Calculated properties

According to RPBE ΔSCF on r²SCAN+rVV10 geometries, a surface Ir atom (bonded to H and 9 Ir; 1.2 Å below the adsorbate-free surface's top heavy atom; one of 3 alike) beside intact adsorbed AlEt3 on Ir(111)-(2×2)-O (θ = 1/4, fcc sites) (at a coverage of 0.98/nm²) (remark: its lab check passed, but had no case like this; at best metastable, as a reacted form is lower) has an E_B(Ir 4f7/2) (E_F = 0, calibrated to one experimental line) of 60.26 eV and a binding energy offset of the iridium 4f7/2 photoemission peak from the substrate's own peak of -0.55 eV.